| Crystal | Space group | Method | Result |
|---|---|---|---|
| hexagonal La3LuO6 | P-6m2 | r²SCAN | D_calc 6.50 g/cm³; E_hull (compound itself excluded from the hull) 178 meV/atom; cohesive energy of the solid 6.87 eV per atom |
| Al(NO3)2F | P41 | r²SCAN+rVV10 | D_calc 2.31 g/cm³; E_hull (compound itself excluded from the hull) 14 meV/atom; cohesive energy of the solid 4.35 eV per atom |
| triclinic Sn2SiO4 | P-1 | r²SCAN+rVV10 | D_calc 5.02 g/cm³; E_hull (compound itself excluded from the hull) 36 meV/atom; cohesive energy of the solid 5.42 eV per atom |
| GaHfN | Cccm | r²SCAN | D_calc 9.93 g/cm³; E_hull (compound itself excluded from the hull) 71 meV/atom; cohesive energy of the solid 5.87 eV per atom; Fermi-level density of states 0.26 per eV per atom |